Compound  Space group  Case  Functional  Electron effective mass [m_e]
ZrTi2GeO8  Cm, no. 8  external pressure of 10 GPa  DFT (PBEsol)  1.01